compound; space group; system; functional; remark; result; experiment
triclinic CuZn3InS5; P1; Ga atom occupying an In lattice site (site 1 of 2), 1-in-4 replacement; PBEsol; -; "calculated largest spacing between adjacent energy levels near the Fermi level 1.017 eV; calculated energy separation between the highest filled and lowest empty states 1.017 eV"; -
monoclinic Ge3SSeTe; Cm; neutral Se vacancy defect, pure-element reservoirs, 24-atom supercell; r²SCAN; doubtful: it includes the strain energy of another functional's geometry; formation energy E_f 2.2 eV; -
tetragonal Sr2YRh4Sb3; P-4m2; neutral Rh vacancy defect (site 3 of 3), calculated in a cell of 30 atoms; optB88-vdW; -; mean density of states in a window of roughly ±0.4 eV centred on EF 0.678 states/eV per atom; -
TiNbGe; P4/nmm; (100) surface, 10.8 Å film; r²SCAN; -; mean density of states in a window of roughly ±0.2 eV centred on EF 0.763 states/eV per atom; -
tetragonal Y2Pt9Ag; P4/mmm; neutral Pt on the Y site, calculated in a cell of 24 atoms; HISS; -; mean density of states in a window of roughly ±0.4 eV centred on EF 0.666 states/eV per atom; -
Sc6Al2N; Fm-3m; Ga substituting for Al, 1 in 8; HSE06; -; mean density of states in a window of roughly ±0.4 eV centred on EF 0.690 states/eV per atom; -
monoclinic Sr2FeNbO6; P2_1/c; -; HSE12; not the ground state; "calculated largest spacing between adjacent energy levels near the Fermi level 3.503 eV; calculated energy separation between the highest filled and lowest empty states 3.503 eV; maximum site-projected spin moment 4.241 μ_B"; Sr2FeNbO6 (cubic double perovskite, Fm-3m): band gap 2.06 eV
Hf2V3Rh; R-3m; Y substituting for Hf, 1 in 8; r²SCAN+SOC; -; substitutional energy 1.4 eV; -